DFT results

* Pt4AgPdSi2 (Cm, #8): r²SCAN (remark: doubtful: it includes the strain energy of another functional's geometry) formation energy per atom -0.4 eV per atom